Calculations on the Al(i) defect in silicon (net charge: +2, unpaired electrons: 1) with PBEsol (partly with r²SCAN force constants) + T-matrix (remark: not checked against measurements; leaves out scattering by the defect's spin or reorientation) yield a lowest resonant phonon-scattering frequency (sharp or broad, from the scattering phase shifts) of 6.3 THz.

Calculations on the Nb(Ga) defect in gallium nitride (charge state +1, 1 unpaired electron, free-carrier scattering neglected, defect concentration 1×10²⁰ cm⁻³, directionally averaged) with HSE06 (partly with r²SCAN force constants) + T-matrix and Boltzmann transport (remark: the same calculation in r2SCAN missed its lab check on dopants that give free carriers; leaves out scattering by the defect's spin or reorientation; from a small supercell, whose images affect the defect strongly) yield a lattice thermal conductivity at 300 K (with only the defect's mass change) of 207 W/(m K).

With HSE06, we obtain for Hf on Si's site next to N on O's site in alpha-quartz SiO2 (space group P3221) (charge +2, spin 1/2, about C1 symmetry, nucleus: Si with 4 O at 1.58 to 1.74 Å, 2.74 Å from the atom with the most spin) a net spin on the atom (in its Voronoi cell) of 0.003 electrons, a net s spin on the atom (in its PAW sphere) of -0.001 electrons, a net p spin on the atom (in its PAW sphere) of -0.001 electrons and a net d spin on the atom (in its PAW sphere) of 0.002 electrons.

Calculations on the N(O)-Ca(Al) associate in alpha-alumina (space group No. 167) (charge +1, spin 1/2, about C1 symmetry, nucleus: O with 1 N at 1.42 Å and 2 Al at 1.87 to 2.07 Å, 1.42 Å from the atom with the most spin) with HSE06 (remark: this charge is never the stable one) yield an isotropic ¹⁷O hyperfine coupling a of -8.67 MHz, an axial ¹⁷O hyperfine coupling b (A∥ = a + 2b) of -15.5 MHz, a quadrupole coupling eQVzz/h of ¹⁷O of -13.9 MHz, a field-gradient asymmetry η of 0.49, a net spin on the atom (in its Voronoi cell) of 0.071 electrons and a net s spin on the atom (in its PAW sphere) of 0.001 electrons.

Calculations on AlI2* + CuI* → AlI3* + Cu* on Al/Cu-terminated θ-CuAl2(101) with rev-vdW-DF2 (remark: this method puts whole depositions too far uphill) yield a reaction energy (each species adsorbed separately) of -0.01 eV.

Calculations on the Va(Ga)-Zn(Ga) associate in IGZO (space group No. 10) (no cation disorder, net spin moment per supercell 1 μB in charge state -1 and 0 μB in charge state -2) with DD-r²SCAN (remark: one charge is never the lowest (negative U); the spin is unsure; the pair isn't bound at some charges; one vibration describes it poorly; from an extrapolated curve; such barriers missed their lab check, and real ones can be far lower) yield a classical capture barrier from the configuration-coordinate curves (hole capture at charge -2) of 0.36 eV.

With HISS, we obtain for H at an interstitial site neighboring vanadium at the Si position in 4H-silicon carbide (space group No. 186) (k configuration on the Si sublattice, M(q = +2) = 0 μ_B, M(q = +1) = 1 μ_B) (remark: such values missed their lab check) a relaxation energy (charge +2, from the geometry of charge +1) of 0.54 eV, a Huang Rhys factor (charge +2, from the geometry of charge +1) of 9.8, an effective phonon energy (charge +2, along the +2/+1 configuration coordinate) of 50 meV, a relaxation energy (charge +1, from the geometry of charge +2) of 0.50 eV, a Huang Rhys factor (charge +1, from the geometry of charge +2) of 9.9 and an effective phonon energy (charge +1, along the +2/+1 configuration coordinate) of 45 meV.

With RPBE on rescaled r²SCAN geometries, we obtain for a free-standing [10-10] nanowire (d = 0.46 nm) of Al3Ir (space group No. 194) (modeled as a periodic Al6Ir2 cell of 8 atoms) (remark: partly reconstructed from the ideal cut) a largest atomic magnetic moment of 0.07 μB, a lowest atomic magnetic moment (negative if opposed to the largest) of 0.04 μB and a net sum of the atomic magnetic moments (per 8-atom cell) of 0.38 μB.

With harmonic transition-state theory on r²SCAN+rVV10//rev-vdW-DF2, we obtain for the NbSi2(10-12) surface reaction N(CH3)2* → CH3NCH2* + H* (Si-terminated slab, 13.7 at./nm² of preadsorbed Si) (A = 1.53 nm²) (remark: the same calculation in rev-vdW-DF2 missed its lab check on clean surfaces' barriers; the surface itself rearranges; the layer rearranges into a lower form than its reference; the layer has a lower arrangement that the search missed) a log10 of the backward rate constant in s⁻¹ (300 °C, per site at unit coverages) of 1.7.

With harmonic transition-state theory on RPBE//rev-vdW-DF2, we obtain for the surface step MoBr4* + SiCl3* → MoBr3* + SiBrCl3* on the silicon-terminated (110) face of Mo5Si3 (remark: the path's real top is probably higher; only an estimate, as no saddle converged) a log10 of the forward rate constant in s⁻¹ (200 °C, per site at unit coverages) of 7.0, a log10 of the forward rate constant in s⁻¹ (300 °C, per site at unit coverages) of 8.0, a log10 of the forward rate constant in s⁻¹ (400 °C, per site at unit coverages) of 8.7 and a log10 of the backward rate constant in s⁻¹ (300 °C, per site at unit coverages) of 0.5.

Calculations on the aqueous oxidation of the Si-Si bond of SiH(OSiH3)2-SiH3 (a cluster model of silicon's native oxide) by peracetic acid with HF (3 further explicit waters, etchant at 1 mol/L, its parts already together, multistep oxidation) with PBE0-D3(BJ)/SMD//B3LYP-D4 (remark: this method missed its lab check) yield a Gibbs energy of the reactant complex relative to the separated reactants (25 °C) of 29.0 kJ/mol, a Gibbs energy of the first transition state relative to the separated reactants (Si-O forms and 3 H transfers, 25 °C) of 68.5 kJ/mol, a Gibbs energy of the intermediate relative to the separated reactants (adduct, 25 °C) of 63.2 kJ/mol, a Gibbs energy of the second transition state relative to the separated reactants (Si-O forms, Si-Si breaks, O-O breaks and H transfer, 25 °C) of 85.1 kJ/mol and a Gibbs energy of the product complex relative to the separated reactants (25 °C) of -509.1 kJ/mol.

With RPBE on rescaled rev-vdW-DF2 geometries, we obtain for outward migration of oxygen at the Si/Ti-terminated (210) surface of TiSi (axes b < c < a, the most weakly bound atom of an adsorbed layer of 5.1 O atoms/nm² (5 per cell), with the others left on the surface, from its most stable site up to 2.15 Å deep to that on the surface) (remark: not checked against measurements; the saddle leads to a state with a displaced host atom) an overall barrier (without zero-point energy) of 0.51 eV.